compound	symmetry	case	theory	remark	result
gaseous TeHEt	-	name: ethylhydridotellurium	G0W0@ωB97X-D3(BJ)//ωB97X-D3(BJ)	not checked against measurements	binding energy of occupied level 8 (counted from the highest, with levels of like energy grouped) 19.0 eV; binding energy of occupied level 9 (counted from the highest, with levels of like energy grouped) 21.0 eV; binding energy of occupied level 10 (counted from the highest, with levels of like energy grouped) 24.6 eV
Si substituting for Ni at the coincidence interface of Si-terminated NiSi2(111) with Ta-terminated WC-type TaN(0001)	-	1 antisite/0.88 nm², 7:12 surface-cell match, twist angle 10.9°, strain in TaN of -1% and -1%	RPBE	the same calculation in r2SCAN missed its lab check; an idealized interface, with no sites tried inside the TaN; the conductor would break within itself first	Rice-Wang change in the work of separation per antisite atom (negative if embrittling) (antisite atom on the TaN fracture surface) -0.28 eV
the gas-phase dissociative electron attachment e⁻ + SiCl3(OiPr) → SiCl2(OiPr)⁻ + Cl	-	-	CCSD(T)//ωB97X-D3(BJ)	not checked against measurements	thermochemical threshold energy at 0 K 2.25 eV
molybdenite (MoS<sub>2</sub>)	No. 194	nearest-neighbor Se<sub>S</sub>–Se<sub>S</sub> pair, 2H polytype, at the measured lattice, charge 0, atom: Mo with 4 S at 2.40 Å and 2 Se at 2.51 Å, 2.5 Å from the defect	HSE06 ΔSCF on r2SCAN geometries	such values missed their lab check, which had only other elements	core-level Mo 3d binding-energy shift (relative to the perfect crystal) -0.16 eV
the reaction Co(CH2CHCH2)(CO)3* → Co(CH2CHCH2)(CO)2* + CO* on Si-terminated CoSi2(111) precovered with 6.1 I per nm²	-	1.49 nm² cell	RPBE//rev-vdW-DF2	the barrier may be far too high, as the path may not begin at the reactant's lowest pose; the layer rearranges into a higher form than its reference, and a lower one may exist; the search may have missed a lower arrangement of the layer; no saddle was found on the path; the reactant is unbound in this method, so this means little	energy of the proposed path's top above the adsorbed reactant 1.92 eV
(10-10) face of AlN whose topmost Al atoms each carry one NH<sub>2</sub> and whose topmost N atoms each carry one H	-	band of the rock of NH2 bonded to Al (mixed with the Al-N stretch of NH2 bonded to Al; 2 modes per cell) at the reacting site after the step N-H* + MoO2Cl2 → N-MoO2Cl* + HCl, cell area 0.9 nm²	r2SCAN+rVV10	the product may have lower forms	harmonic wavenumber (intensity-weighted mean) 756 cm-1; harmonic wavenumber with D in place of H 585 cm-1
4H-CSi	-	Ag<sub>Si</sub>, 4H polytype, charge -1, spin 1, on the hexagonal site of Si, about C3v symmetry, nucleus: C with 4 Si at 1.87 to 1.89 Å, 2.91 Å from the atom with the most spin, mean of 6 alike	r2SCAN on HSE06 geometries	in a test radical the isotropic part was over 25% off the all-electron value	isotropic ¹³C hyperfine coupling a 8.79 MHz; axial ¹³C hyperfine coupling b (A∥ = a + 2b) 2.33 MHz
amorphous In-Zn oxide (In:Zn = 1:2)	-	O atom (neighbours Zn at 1.96 Å (which has 4 O), Zn at 2.09 Å (4 O), Zn at 2.10 Å (4 O), In at 2.21 Å (5 O); 3.03 Å from the defect) at an O vacancy (charge +2; the missing O was bonded to 4 Zn; nearest metals Zn at 2.0 Å, Zn at 2.4 Å, Zn at 2.8 Å, Zn at 2.8 Å and Zn at 3.1 Å)	LAK with a full core hole on r2SCAN geometries	such values missed their lab check; a learned potential made the glass; includes a lasting rearrangement of the glass	shift of the onset of the O K-edge absorption (relative to the same atom without the defect) 0.28 eV; shift of the centroid of the O K-edge absorption (relative to the same atom without the defect) -0.17 eV
a-InGaZnO<sub>4</sub>	-	reaction Ga-O + CH3OH → Ga-OCH3 + H-O of one molecule with one Ga-O bond, pre-reactive complex, one site selected for low E<sub>TS</sub>: d(Ga–O) = 1.84 Å, CN(attacked Ga) = 4 O, CN(leaving O) = 3 Ga, angles to the bond 114° and 152°	r2SCAN+rVV10	a learned potential made the glass	distance from the attacked Ga to the leaving O 1.85 Å; distance from the attacked Ga to the molecule's O 4.51 Å; distance from the molecule's O to the transferred H 1.00 Å; distance from the leaving O to the transferred H 4.90 Å
reaction SiH2I2* → SiH2I* + I* on Si-terminated PtSi(011) (axes b < a < c) precovered with 6.3 I per nm²	-	surface cell area 1.58 nm²	harmonic transition-state theory on RPBE//rev-vdW-DF2	the surface itself rearranges; the barrier may be too high, as the path starts above the reactants' lowest state; the layer rearranges into a higher form than its reference, and a lower one may exist	log10 of the backward rate constant in s⁻¹ (300 °C, per site at unit coverages) 8.8
gas-phase dissociative electron attachment e⁻ + Cu(nacnac)(SMe2) → Cu(SMe2) + nacnac⁻	-	nacnac: N,N'-dimethyl-2,4-pentanediiminato	r2SCAN-D4//ωB97X-D3(BJ)	not checked against measurements	thermochemical threshold energy at 0 K 2.39 eV
Y-V co-doped m-ZrO<sub>2</sub> (P21/c), 6.25 cat% Y and 6.25 cat% V	-	zero external stress, random alloy modelled by one Zr<sub>28</sub>Y<sub>2</sub>V<sub>2</sub>O<sub>64</sub> SQS	r2SCAN+rVV10	not checked against measurements	energy relative to the polar Pca21 phase -22.4 meV per formula unit
α-Al<sub>2</sub>O<sub>3</sub>	-	nearest-neighbor C<sub>Al</sub>–Ca<sub>Al</sub> pair, charge -3, spin 1/2, about C1 symmetry, nucleus: C with 2 O at 1.41 to 1.46 Å, 1 Al at 2.04 Å and 1 Ca at 2.75 Å, part of the defect and with the most spin	HSE06	-	principal ¹³C hyperfine value (smallest in size) 225 MHz; principal ¹³C hyperfine value (middle in size) 228 MHz; principal ¹³C hyperfine value (largest in size) 479 MHz; core-polarization part of the isotropic ¹³C hyperfine coupling -90.2 MHz
dissociation of BN(C(CH<sub>3</sub>)(NCH<sub>3</sub>))(CH<sub>3</sub>)* into Me-amd* and B* on the Co(0001) surface	-	Me-amd: N,N'-dimethylacetamidinate	r2SCAN+rVV10//rev-vdW-DF2	the same calculation in rev-vdW-DF2 missed its lab check	activation barrier from the adsorbed reactant 1.78 eV
gas-phase ligand exchange Ru(C2H5)Cp(CO)2 + SiH2I2 → RuCpI(CO)2 + SiH2ICH2CH3	-	-	r2SCAN-D4//ωB97X-D3(BJ)	not checked against measurements	reaction enthalpy at 298 K -61.1 kJ/mol
O-deficient site (V_O) with added S close to the a-HfO<sub>2</sub>/a-In<sub>2</sub>O<sub>3</sub> interface	-	0.0 Å into the a-HfO<sub>2</sub> from interface 1	r2SCAN	one site in one model; the glass itself may hold the carrier; the defect moves or rebonds away from this site; includes a wider rearrangement of the stack; an unsure charge correction; its depth differs with its charge; the same calculation in HSE06 missed its lab check	transition level above valence band of amorphous In2O3 (+6/+4) 0.82 eV; transition level above valence band of amorphous In2O3 (+4/0) 1.10 eV